At the DFT-LDA level, polar orthorhombic (Pca21) Hf0.5Zr0.5O2 with Gd on 6.25% of the cation sites and compensating vacancies on 1.56% of the O sites ((111) film at -1% biaxial strain, one quasi-random Hf15Zr15Gd2O63 cell, single domain, axis 1 the long one and 3 along the polarization as counted from fluorite) (remark: not checked against measurements) shows a piezoelectric constant d33,f of a clamped film (along its normal) of -2.52 pm/V.
At the r2SCAN+rVV10 level, germanium-doped ZrO$_2$ in the polar Pca2_1 phase, Ge on 6.25% of cation sites (coherently strained (111) film, +2% biaxial, disorder represented by one Zr$_{30}$Ge$_2$O$_{64}$ quasirandom cell, single ferroelectric domain, 1-axis long, 3-axis parallel to the fluorite-referenced polarization) (remark: not checked against measurements; the polar phase is strongly distorted) shows a piezoelectric constant d33,f of a clamped film (along its normal) of 1.89 pm/V.